First-principles data

compound & symmetry & system & method & calculated electronic band gap [eV] \\
\hline
Mg$_4$Cd$_3$Se$_5$Te$_2$ & R3m, no. 160 & - & DFT-HSE06 & 0.00 \\
SbAlBr$_6$ & C2/m, no. 12 & - & DD-r2SCANH & 4.88 \\
Mg$_3$Pd$_4$Sn$_2$ & P$\bar{3}$m1, no. 164 & - & DFT-HSE06 & 0.00 \\
AuNiCo$_6$In$_4$ & P3m1, no. 156 & using the AuAgCo$_6$In$_4$ cell parameters & DFT-r2SCAN & 0.00 \\
CdGeI$_4$ & C2/m, no. 12 & - & evGW0@PBEsol & 2.90 \\
RuCo$_4$NiGa$_2$ & R$\bar{3}$m, no. 166 & - & DFT-r2SCAN & 0.00 \\
Fe$_4$Co$_3$PdB$_4$ & Amm2, no. 38 & +3.6% [100]/[010] shear strain & PBEsol+DMFT & 0.00 \\
MnFe & P$\bar{6}$m2, no. 187 & P$\bar{6}$m2 configuration, 64% heteroatomic pairs & HISS & 0.00 \\
B$_3$Al$_4$As$_6$Bi & Imm2, no. 44 & - & DFT-HSE06 & 0.00 \\
HfNb$_2$CrC$_4$ & C2/m, no. 12 & - & DFT-PBEsol & 0.00 \\
AuSn4InSb4 & P2 & -1% uniaxial strain along [001] & DFT-HSE06 & 0.00 \\
YScAu$_2$Cd$_2$ & P4/mmm, no. 123 & - & DFT-HSE06 & 0.00 \\
Ba$_2$Sc$_2$Sn$_2$O & I4/mmm, no. 139 & using the Ba$_2$Y$_2$Sn$_2$O cell parameters & DFT-HSE06 & 0.00 \\
KNbO$_3$ (potassium niobate) & Pm$\bar{3}$m, no. 221 & [001] axis strained uniaxially by +1% & DFT-HSE06 & 2.81 \\
C$_{32}$H$_{34}$N$_2$O$_2$S$_2$ & P$\bar{1}$, no. 2 & - & r2SCAN+D3(BJ) & 0.73 \\
LiS & I4/mmm & - & GW (G₀W₀@r2SCAN) & 3.48 \\